otherwise clean AlN(10$\bar{1}$0) surface, reaction Ga(CH3)2* → GaCH3* + CH3* (decomposition of an adsorbed fragment; the group's CH3 moves to a surface Al atom that is three or more bonds from its site, and its Ga atom bonds to a surface N atom that is two bonds from its site) at two bonded surface atoms (Al-H and N-Ga(CH3)2), slab model with a 1.23 nm² lateral cell by r2SCAN+rVV10 -> transition-state Bader charge of the reacting N atom -2.39 e, transition-state Bader charge of the reacting Al atom 2.48 e, transition-state Bader charge of the reacting Ga atom 1.43 e, transition-state Bader charge of the reacting C atom -0.74 e